Computed values

Compound	Symmetry	Functional	Atomic volume [Å³ per atom]
C$_6$Ta$_2$TiV$_3$	P4mm, no. 99	HSE	9.8